Simulation summary

According to r²SCAN+rVV10, tetragonal RbPb₂F₅ (I4/mcm) has a net magnetization of 0.0 μB per atom. According to DFT (r2SCAN), LaMgNi4 (F-43m) (remark: the magnetic order is undecided) has a net magnetization of 0.1 μB per atom. At the r²SCAN+rVV10 level, monoclinic K₂Zn₃O₄ (C2/c) shows a formation enthalpy of -1.6 eV/atom. According to r²SCAN, GaAs containing 10^18.24 Zn atoms/cm³, grown at 420 °C and anion richness 0.6 (0 = anion-poor, 1 = anion-rich) (remark: an upper limit) has a log10 of the compensating charge density in e/cm³ of 12.